Simulation summary

- orthorhombic nickel monosilicide (NiSi) (No. 62), freestanding [001]-oriented nanowire, 0.74 nm in diameter,, 20 atoms per repeat, as Ni10Si10: r2SCAN (remark: partly reconstructed from the ideal cut) average change in bond distances from the unrelaxed bulk cut to the optimized geometry -1.8 %, maximum internuclear distance across the wire 7.8 Å